Computed values

a free-standing (001) film of 6 cation layers cut from polar orthorhombic (Pca21) ZrO2 (polar axis c, 1×2 cell, with 2 × (OH⁻ added on the positive face and H⁺ added on the negative face), doped with 1 La for Zr and 1 F for O per 53 Å² cell, dopants in the outermost cation layer at the polarization's negative face) was studied in r2SCAN+rVV10 (remark: this method missed its lab check; includes a rearrangement of a face with the dopants in the middle), where its segregation energy E_seg relative to the centre of the film (negative if favourable) equals -1.674 eV per La.